* TaCo2 (space group #227), Mn substituting for Ta, 12.5% Mn doping: GGA-PBEsol a-axis length 6.617 Å, mean dopant–neighbour distance over the 16 closest atoms 2.746 Å, change in cell volume per atom -1.177 %